Formula & Symmetry & Case & Functional & Remark & E$_{surf}$ [J/m²] \\
\hline
Sr$_6$SeTe$_5$(010) surface & C2/m & film thickness 13.9 Å & r2SCAN+SOC & doubtful: it includes the strain energy of another functional's geometry & 0.63 \\
AgInSe$_2$(11$\bar{2}$0) surface & R3m & film thickness 6.5 Å & MACE-MPA-0 (machine-learned potential) & - & 0.23 \\
PdSnSe2 & R-3m & (11-20) surface, 5.9 Å film & PBEsol & - & 0.52 \\
PdTe(11$\bar{2}$0) surface & R3m & film thickness 16.6 Å & HSE06 & doubtful: it includes the strain energy of another functional's geometry & 0.34 \\